| Compound | Space group | Method | Result | measured |
|---|---|---|---|---|
| RhPd5 intermetallic | Cmmm, orthorhombic | r2SCAN | states at the Fermi level 1.15 per eV per atom | - |
| La2In3Bi3 | Pmmm | r2SCAN+rVV10 | unscreened plasma energy of free electrons 5.31 eV; least unscreened plasma energy over polarisations 3.74 eV; lowest plasmon 11.32 eV; plasmonic quality −ε1/ε2 at 633 nm 0.72; sunlight absorbed by an opaque piece 28 %; daylight through a 10 nm film 25 % | - |
| titanium tantalum carbide Ti2Ta2C3 | C2/m, monoclinic | r2SCAN | mean Bader charge (Ti) 1.64 e; mean Bader charge (Ta) 1.34 e; mean Bader charge (C) -1.98 e | - |
| HfCuGa intermetallic | P6_3mc, hexagonal | r2SCAN | states at Fermi level with spin-orbit coupling 0.19 per eV per atom | - |
| barium tungsten nitride BaWN3 | C2/m, monoclinic | r2SCAN | energy above hull 46 meV/atom; cohesive energy 5.66 eV/atom; density 7.14 g/cm³; formation energy with spin-orbit coupling -0.772 eV/atom | - |
| sodium praseodymium telluride NaPrTe2 | Fd-3m, cubic | r2SCAN+rVV10 | elastic constant (C11) 68.5 GPa; elastic constant (C12) 14.6 GPa; elastic constant (C44) 16.6 GPa | - |
| rhombohedral gallium(III) fluoride | - | HSE06 | calculated least direct gap 7.77 eV; calculated band gap with spin-orbit coupling 7.75 eV | band gap = 9.8 eV |
| gamma-Au5Zn8 | - | r2SCAN | mean Bader charge (Au) -0.68 e; mean Bader charge (Zn) 0.42 e | - |
| C8H24N7Ta | C2/m | r2SCAN+rVV10 | cohesive energy with spin-orbit coupling 4.13 eV/atom | - |
| Ca4LaO(BO3)3 (lanthanum calcium oxoborate) | Cm, monoclinic | r2SCAN | distance to the next valence band 0.24 eV | - |
| Rb2In2As2O7 | P-3m1, trigonal | r2SCAN | energy above hull 91 meV/atom; cohesive energy 4.09 eV/atom; density 3.96 g/cm³ | - |
| RbBi2(SeO3)F5 | P21/c | r2SCAN | nearest neighbours (Se–O) 1.70 Å; nearest neighbours (Bi–F) 2.15 Å; nearest neighbours (Rb–F) 2.72 Å | - |
| La5AuGa2 intermetallic | I4/mcm, tetragonal | r2SCAN | formation energy -0.56 eV per atom | - |
| MnPdZn2 intermetallic | I4/mmm, tetragonal | r2SCAN | nearest neighbours (Mn–Zn) 2.71 Å; nearest neighbours (Pd–Zn) 2.71 Å | - |
| mercury niobium bromide HgNbBr6 | C2/m, monoclinic | r2SCAN+rVV10 | electron mass (at 11° from c) 2.1 m_e; electron mass (along b) 3.6 m_e; electron mass (at 11° from the normal to the bc plane) 4.1 m_e | - |
| cesium strontium tin bromide Cs4SrSn3Br12 | Im-3m, cubic | r2SCAN+rVV10 | electron effective mass 0.30 electron masses | - |
| Cs2K3PuO6 | C2/m | r2SCAN | magnetisation 0.047 T | - |
| La2YCuTe5 | Cmc21 | r2SCAN+rVV10 | mean Bader charge (La) 1.72 e; mean Bader charge (Y) 1.79 e; mean Bader charge (Cu) 0.12 e; mean Bader charge (Te) -1.07 e | - |
| yttrium ruthenium aluminum boride YRu2Al2B | P4/mmm, tetragonal | r2SCAN | field gradient Vzz (Y) -5.97 ×10²¹ V/m²; field gradient's asymmetry (Y) 0.00; field gradient Vzz (Ru) 5.63 ×10²¹ V/m²; field gradient's asymmetry (Ru) 0.97; quadrupole coupling size (Ru) 62.7 MHz; highest NQR line (Ru) 16.7 MHz | - |
| ZrTiMoPd intermetallic | F-43m, cubic | r2SCAN | elastic constant (C11) 280 GPa; elastic constant (C12) 114 GPa; elastic constant (C44) 60.4 GPa | - |
| Mg3Pd4Au intermetallic | Pmmm, orthorhombic | r2SCAN | elastic constant (C11) 144 GPa; elastic constant (C12) 112 GPa; elastic constant (C13) 105 GPa; elastic constant (C22) 182 GPa; elastic constant (C23) 81.2 GPa; elastic constant (C33) 175 GPa | - |
| cesium sodium silicide Cs3NaSi4 | Cmcm, orthorhombic | r2SCAN | mean Bader basin volume (Cs) 40.7 Å³; mean Bader basin volume (Na) 10.6 Å³; mean Bader basin volume (Si) 36.9 Å³ | - |
| SrCoO3 (strontium cobaltate) | Pna2_1, orthorhombic | r2SCAN+U | electrons per atom (filled shells, Co 3d) 6.9; band centre from the valence band top (filled shells, Co 3d) -3.26 eV; electrons per atom (filled shells, O 2p) 5.0; band centre from the valence band top (filled shells, O 2p) -2.27 eV | - |
| BiCr2GeO8 | Cmmm, orthorhombic | r2SCAN+U | formation energy -1.75 eV per atom | - |